Simulation summary

formula  space group  case  theory  remark  result
silicon carbide (SiC)  P6_3/mmc  -  RPBE+D3  -  density of electronic states g(E) within roughly 0.2 eV on either side of the Fermi level 0.113 states/eV per atom; energy relative to the Cm phase 38.30 meV atom⁻¹
TlIn3SbBi3  Amm2  +3% biaxial strain in the (001) plane  LDA  -  density of electronic states g(E) within roughly 0.2 eV on either side of the Fermi level 0.436 states/eV per atom
ZnSn2CuO4  I4mm  -  PBE+D3  -  density of electronic states g(E) within roughly 0.2 eV on either side of the Fermi level 0.211 states/eV per atom
Sn8AgAu  C222  -1.5% biaxial strain in the (001) plane  PBEsol  doubtful  density of electronic states g(E) within roughly 0.2 eV on either side of the Fermi level 0.432 states/eV per atom; energy relative to the unstrained structure 3.280 meV atom⁻¹
WSeO6  P4/mmm  on the lattice of WMoO6  PBE  -  density of electronic states g(E) within roughly 0.2 eV on either side of the Fermi level 0.615 states/eV per atom
fluorite-type cobalt disilicide  -  -2% biaxial strain in the (001) plane  rSCAN  -  density of electronic states g(E) within roughly 0.2 eV on either side of the Fermi level 0.322 states/eV per atom; ⟨v_F⟩ 7.848 10⁵ m/s
Al2Pd3Ti  P-3m1  -  PBEsol  -  density of electronic states g(E) within roughly 0.2 eV on either side of the Fermi level 0.380 states/eV per atom
GaInMn6C2  P4/mmm  -1.5% biaxial strain in the (001) plane  AM05  -  density of electronic states g(E) within roughly 0.2 eV on either side of the Fermi level 0.755 states/eV per atom; spin polarisation of the electronic states near the Fermi level -39.41 %; highest spin magnetic moment among all atomic sites 2.547 Bohr magnetons
MoNbAs2  P-6m2  +3.6% shear strain between [1-100] and [11-20]  PBE+SOC  -  density of electronic states g(E) within roughly 0.2 eV on either side of the Fermi level 0.708 states/eV per atom
Sn2InCu3Ag2  Pm  -  r²SCAN  -  density of electronic states g(E) within roughly 0.2 eV on either side of the Fermi level 0.326 states/eV per atom
GaInAsSb  P3m1  +0.8% biaxial strain in the (10-10) plane  RPBE  -  density of electronic states g(E) within roughly 0.2 eV on either side of the Fermi level 0.087 states/eV per atom
BiIn2Ag2  Cm  on the lattice of Ag2In2Sn  LDA  doubtful: the k-mesh, or the interpolation on it, may be too coarse  density of electronic states g(E) within roughly 0.2 eV on either side of the Fermi level 0.345 states/eV per atom